Simulation summary

Within r2SCAN+D3(BJ), a neutral Sn vacancy in SnPt3S4Se4 (space group P3m1) (48-atom cell) is found to have a mean radial shift ⟨Δr⟩ of the defect's first neighbours (negative if inward) of 0.001 angstrom and a maximum host-atom displacement of 0.462 angstrom. An ultrathin sheet of monoclinic Pt₃SSe₂Te₃ (space group Cm) (1 layer) was studied in rVV10, where its cleavage energy Ecl equals 0.63 J/m².